HISS+SOC gives Ag2SiSe3(010) (space group No. 14) (6.9 Å film) an ionization potential of 6.32 eV.

DFT-HSE06 gives the (110) surface of PtPd8As2 (space group C2/m) (3.8 Å film) a density of states within about 0.2 eV of the Fermi level of 0.430 states/eV per atom.